Simulation summary

Task: estimate the PBEsol on HSE06 geometries result for Zn on Si's site next to Zn on Si's site in diamond cubic Si (Fd-3m) (charge 0, spin 1, about D3d symmetry) (remark: the ground state is unsure; probably depends on the cell's size).
Answer: N↑ − N↓ summed over all Si atoms 1.81 electrons and N↑ − N↓ summed over all Zn atoms 0.19 electrons